SCAN predicts that delafossite AgInO<sub>2</sub> (No. 166) (+0.5% biaxial strain in the (0001) plane) (remark: doubtful) has a hole conductivity effective mass (directional harmonic mean) of 1.190 m_e. PBEsol gives Li<sub>2</sub>Zn<sub>2</sub>AsP (No. 115) (1 + 1 superlattice) a hole conductivity effective mass (directional harmonic mean) of 0.184 m_e, a Hill shear modulus of 49.14 GPa, an aggregate Young's modulus Y (VRH) of 117.8 GPa, a Poisson's ratio (Hill) of 0.199, a v<sub>L</sub> (polycrystal) of 5.504 km s⁻¹ and a polycrystalline transverse sound velocity of 3.375 km s⁻¹.